Computed values

* V3Fe4 [R-3]: r2SCAN electrons per atom (filled shells, V 3d) 3.9, band centre from the Fermi level (filled shells, V 3d) -2.44 eV, electrons per atom (filled shells, Fe 3d) 6.7, band centre from the Fermi level (filled shells, Fe 3d) -3.02 eV
* Ca3Rh4Al12 [P63/mmc]: r2SCAN electrons per atom (filled shells, Rh 4d) 8.5, band centre from the Fermi level (filled shells, Rh 4d) -3.11 eV, electrons per atom (filled shells, Al 3p) 2.3, band centre from the Fermi level (filled shells, Al 3p) -3.55 eV